Calculated properties

formula & space group & case & method & remark & result & experiment \\
\hline
vanadium disilicide (VSi$_{2}$) & Fddd, No. 70 & - & HSE06 hybrid DFT & doubtful: it includes the strain energy of another functional's geometry & E$_{f}$ -0.51 eV per atom & VSi2 (P6222): formation enthalpy -125.52 kJ/mol (298 K) \\
4H-ZnS & P63mc & -1.2% uniaxial strain along [11-20] & AM05 & - & strain energy 0.878 meV atom⁻¹; uniaxial stress σ (positive in tension) -1.160 GPa & - \\
ordered Ga$_{0.75}$Al$_{0.25}$Sb & P$\bar{4}$3m, No. 215 & under 2 GPa pressure & HSE06 hybrid DFT & - & calculated bandgap 1.12 eV & - \\
ordered Cd$_{0.5}$Zn$_{0.5}$Se$_{0.25}$S$_{0.75}$ & C2, No. 5 & - & HISS & - & mean atomic volume 22.9 Å3/atom & - \\
Sn$_{2}$CGe & P6$_{3}$mc, No. 186 & - & r2SCAN meta-GGA & - & a-axis lattice constant 3.923 Å; c 13.21 Å; density 6.072 g/cm³; mean nearest-neighbour distance 2.330 Å; d$_{min}$(Ge–first shell) 2.535 Å; maximum distance from Ge to its first-shell neighbors 2.633 Å & - \\
Sc$_{4}$IrAu & P4/mmm, No. 123 & with the lattice vectors of Ti$_{4}$IrAu & GGA-PBEsol & - & calculated bandgap 0.00 eV & - \\
LiIrSe2 & R-3m & -3% biaxial strain in the (11-20) plane & r2SCAN meta-GGA & - & calculated smallest direct gap 1.093 eV & - \\
CsHSe & P-1 & - & GGA-PBEsol & - & mean clamped-ion dielectric constant 3.197; static refractive index n(0) averaged over directions 1.788 & - \\
MgLu2Ag & Fm-3m & - & PET-OMat-S (machine-learned potential) & - & E$_{f}$ -0.15 eV per atom & - \\
BaLaNO & R3m, No. 160 & +1.5% biaxial strain in (10$\bar{1}$0), no Poisson relaxation & mBJ & - & calculated smallest direct gap 2.077 eV & - \\
LuGeNO$_{2}$ & Imma, No. 74 & - & MACE-MPA-0 (machine-learned potential) & - & mean atomic volume 10.7 Å3/atom & - \\
LaPd$_{4}$Cu & Cmmm, No. 65 & - & HSE12s+SOC & - & calculated bandgap 0.00 eV & - \\